DFT results

Q: What does r²SCAN+U give for Zr2UF11 [Ibam, orthorhombic]?
A: The absolute local spin moment on U including SOC is 2.43 μ_B.

Task: estimate the r2SCAN result for PuTlRb$_2$O$_6$ [I4/mmm].
Answer: absolute local spin moment on Pu including SOC 0.96 μ_B

Q: What does r²SCAN+U+rVV10 give for CoCdTlCl$_5$ [C2/c]?
A: The absolute local spin moment on Co including SOC is 2.59 μ_B.

Task: estimate the r2SCAN result for SnAu$_{14}$Cr [Amm2].
Answer: absolute local spin moment on Cr including SOC 3.84 μ_B

Q: What does r2SCAN give for Pt$_5$Rh [C2/m]?
A: The absolute local spin moment on Rh including SOC is 0.82 μ_B, the absolute local spin moment on Pt including SOC is 0.27 μ_B and the spin contribution to the total magnetic moment with SOC is 2.12 μB per formula unit.

Task: estimate the r²SCAN+U result for Mn$_3$SbO$_8$ [P6$_3$mc].
Answer: absolute local spin moment on Mn including SOC 2.97 μ_B and spin contribution to the total magnetic moment with SOC 10.00 μB per formula unit

Q: What does r2SCAN give for Pd$_6$MnW [P4/mmm]?
A: The absolute local spin moment on W including SOC is 0.22 μ_B, the absolute local spin moment on Mn including SOC is 4.30 μ_B and the spin contribution to the total magnetic moment with SOC is 5.10 μB per formula unit.

Task: estimate the r²SCAN+U result for SnNiBi$_2$O$_6$ [P2$_1$/c].
Answer: absolute local spin moment on Ni including SOC 1.71 μ_B

Task: estimate the r2SCAN result for Co5NiPt2 [Pbam].
Answer: absolute local spin moment on Co including SOC 2.10 μ_B, absolute local spin moment on Ni including SOC 0.87 μ_B, absolute local spin moment on Pt including SOC 0.34 μ_B and spin contribution to the total magnetic moment with SOC 11.32 μB per formula unit

Task: estimate the r2SCAN result for Hf4Ni7Ge6 [Im-3m].
Answer: absolute local spin moment on Ni including SOC 0.28 μ_B and spin contribution to the total magnetic moment with SOC 2.55 μB per formula unit

Task: estimate the r²SCAN+rVV10 result for NpRb$_3$Se$_4$ [P2/c].
Answer: absolute local spin moment on Np including SOC 2.45 μ_B and absolute local spin moment on Se including SOC 0.14 μ_B

Q: What does r2SCAN give for AgCu$_4$U [F$\bar{4}$3m]?
A: The absolute local spin moment on U including SOC is 2.09 μ_B.